r2SCAN predicts that AsBaO3 in Fm-3m (remark: doubtful: two programs disagree under PBEsol) has a lowest optical-branch frequency at the BZ center (negative for an imaginary mode) of -254.1 cm-1.
r2SCAN gives MoNZr in P4/nmm (at 4 GPa) a lowest optical-branch frequency at the BZ center (negative for an imaginary mode) of 139.2 cm-1.
HSE06 gives Heusler Ru2SnZr a lowest optical-branch frequency at the BZ center (negative for an imaginary mode) of 190.1 cm-1.
PET-OMat-S (machine-learned potential) gives NaLiSe in P4/nmm a lowest optical-branch frequency at the BZ center (negative for an imaginary mode) of 99.96 cm-1.
PBEsol gives ordered Ga0.5Al0.5N in Pmmn (at 2 GPa) a lowest optical-branch frequency at the BZ center (negative for an imaginary mode) of 154.8 cm-1, an isotropic average of the lattice thermal conductivity tensor at 300 K of 19.01 W/m-K and an isotropic average of the lattice thermal conductivity tensor at 300 K in the absence of isotopic disorder of 19.12 W/m-K.
HSE06 gives ordered Mg0.2Cd0.8S in R3m (-3.6% biaxial strain in the (11-20) plane) a lowest optical-branch frequency at the BZ center (negative for an imaginary mode) of 29.40 cm-1.
PET-OMAD-S (machine-learned potential) predicts that ordered PbZnSe1.5Te0.5 in Cm has a lowest optical-branch frequency at the BZ center (negative for an imaginary mode) of 29.07 cm-1.
rVV10 gives ordered Nb2CSe0.5S0.5Te in Cm (+1.5% biaxial strain in the (100) plane, other dimensions held) a lowest optical-branch frequency at the BZ center (negative for an imaginary mode) of 86.96 cm-1.